- Se2Te (P43212), neutral antisite selenium on the tellurium sublattice, 24-atom cell, Se-rich: PBEsol (remark: doubtful: it includes the strain energy of another functional's geometry) formation energy 0.8 eV
- ordered LaAl1.5In0.5 (Pmm2): PBE D(E) averaged from about 0.4 eV below to about 0.4 eV above E_F 0.536 states/eV per atom
- Al3MgO8ScZn (R3m): PBEsol excess enthalpy over a mechanical mixture of F-43m MgZnAl4O8 and F-43m MgZnSc4O8 34.80 meV atom⁻¹
- GaAl3N4 (P3m1), B substituting for Ga, 1 in 4: PBEsol unit cell dimension a 3.094 Å, unit-cell edge length c 9.946 Å, mean distance between the dopant and its 4 nearest neighbours 1.665 Å, relative variation of the volume per atom -3.595 %
- rock salt AsSc (Fm-3m): PBEsol largest normal-mode wavenumber at the simulation cell's Brillouin-zone center 252.5 1/cm
- Al2N3Ru (Pmmn): PBEsol calculated band-gap energy 0.0 eV
- HfSi2C3 (Cmc21), (110) surface, 9.9 Å film: PBEsol ionisation energy 3.7 eV
- Ge2NiPd(110) surface (Pmm2), 9.7 Å film: PBE mean nearest-neighbor separation 2.453 Å, height difference between the highest and lowest nuclei in the film 7.350 Å, minimum distance between any two atoms 2.364 Å